Task: estimate the HSE06 result for Co substituting for Ta in Ba2LaTaO6 [R-3] (1 in 4).
Answer: calculated energy gap between occupied and unoccupied states 1.756 eV, M_tot per cell 2 μ_B and largest atomic spin magnetic moment 1.929 μ_B

Q: What does PBEsol give for Hf₇TiTa₄Fe₄ [C2/m] (remark: doubtful: it relaxed to a cell whose proportions differ from the given one's by over 8%)?
A: The V/N is 16.9 A^3/atom.

Q: What does r²SCAN+SOC give for As replacing Ge (AsGe) (site 2 of 2) in Y₂Ge [P31m] (1 of 9 replaced) (remark: doubtful: it includes the strain energy of another functional's geometry)?
A: The substitution energy is -0.99 eV.

Task: estimate the HSE06 result for a neutral Na vacancy (VNa) (site 2 of 2) in NaAuGe [Imm2] (24-atom supercell, elemental reference states) (remark: doubtful: it includes the strain energy of another functional's geometry).
Answer: defect formation energy 1.71 eV